Computed values

rev-vdW-DF2 predicts that a vdW stack of 4 WS2 monolayers in AbA/CaC/AbA/BcB registry (site letters run upward through the stack, cations lowercase and anions uppercase) (remark: not checked against measurements) has an interlayer spacing between layers 1 and 2 from the bottom (nearest atomic planes) of 3.052 Å, an interlayer spacing between layers 2 and 3 from the bottom (nearest atomic planes) of 3.050 Å and an interlayer spacing between layers 3 and 4 from the bottom (nearest atomic planes) of 3.051 Å. LDA gives a 5-layer stack of BN in Ab Ba Cb Ba Ab stacking (site letters run upward through the stack, cations lowercase and anions uppercase) (remark: not checked against measurements) an interlayer spacing between layers 1 and 2 from the bottom (nearest atomic planes) of 3.253 Å, an interlayer spacing between layers 2 and 3 from the bottom (nearest atomic planes) of 3.230 Å, an interlayer spacing between layers 3 and 4 from the bottom (nearest atomic planes) of 3.230 Å and an interlayer spacing between layers 4 and 5 from the bottom (nearest atomic planes) of 3.253 Å. rev-vdW-DF2 gives 3-layer WSe2 with AbA CaC AcA stacking (site letters run upward through the stack, cations lowercase and anions uppercase) (remark: not checked against measurements) an interlayer spacing between layers 1 and 2 from the bottom (nearest atomic planes) of 3.184 Å and an interlayer spacing between layers 2 and 3 from the bottom (nearest atomic planes) of 3.175 Å.